At the PBE+U level, Ba₃NdCoO₆ (#167) shows an E_f of -2.79 eV per atom.